Calculated properties

At the DFT-r2SCAN level, Cs3AgAuCl2Br3 (I4mm) shows a formation energy of -1.42 eV per atom.